Computed values

Compound, System, Method, Result
"second reaction intermediate of aqueous-phase cleavage of SiH2(GeH3)-GeH3, a SiGe cluster model, at the Si-Ge bond by the F⁻ anion", "6 further explicit waters, etchant at 1 mol/L, associative path; at this point: with the bond broken and a new group on the center", ωB97M-V/SMD//B3LYP-D4, intrinsic atomic orbital partial charge on the central silicon atom 0.93 e; IAO-derived partial atomic charge on the Ge being displaced -0.41 e; Wiberg index of the Si–F bond just formed 0.55
third transition state in the aqueous cleavage of the Si-C bond of Si(OH)3-CH3 (a cluster model of a low-k organosilicate) by acid hydrolysis with H3O⁺, "2 further explicit waters, etchant at 1 mol/L, dissociative path; at this point: Si-O forms and 2 H transfers", ωB97M-V/SMD//B3LYP-D4, intrinsic atomic orbital partial charge on the central silicon atom 2.00 e; IAO-derived partial atomic charge on the C being displaced -0.69 e; Wiberg bond index of the forming Si–O bond 0.04
"second intermediate in the aqueous cleavage of the Si-Si bond of Si(OH)2-Si on an edge of a ten-atom cage cut from silicon and capped with H, as on a (100) face (a cluster model of silicon) by water (helped by H3PO4)", "3 further explicit waters, etchant at 1 mol/L, associative path; at this point: with the bond broken and a new group on the center", ωB97M-V/SMD//B3LYP-D4, intrinsic atomic orbital partial charge on the central silicon atom 1.54 e; IAO-derived partial atomic charge on the Si being displaced -0.38 e
TS3 (aq.) of HF/H3O⁺ etching of the Si-Ge bond in cluster SiH(OH)2-GeH3 modelling SiGe, "3 further explicit waters, etchant at 1 mol/L, its parts already together, associative path; at this point: 2 H transfers", ωB97M-V/SMD//B3LYP-D4, intrinsic atomic orbital partial charge on the central silicon atom 1.75 e; IAO-derived partial atomic charge on the Ge being displaced -0.17 e